Computed values

compound & symmetry & case & theory & CBM depth below vacuum [eV] & expt. \\
\hline
Al2NP & P3m1 & (11-20) surface, 10.5 Å thick & PBE+D3(BJ) & 3.98 & - \\
InGaAlP3 & Imm2 & (010) surface, 7.9 Å film & LDA & 4.44 & - \\
AlGaO3 & R-3 & (0001) surface, 17.7 Å thick & PBEsol & 2.87 & - \\
Zn3S2Se & Imm2 & (010) surface, 11.6 Å thick & HSE06@PBE & 3.41 & - \\
SnS2 & I-42d & (110) surface, 13.6 Å thick & PBEsol & 5.04 & SnS2 (P-3m1): electron affinity 4.2 eV \\
MoWS4 & Pmma & ultrathin sheet, 2 ML & HSE06@PBE & 3.80 & - \\
MoSeTe & Pmma & sheet, 1 layer & LDA & 4.05 & - \\
NaKGe7 & P3m1 & (11-20) surface, 9.4 Å thick & PBE & 2.89 & - \\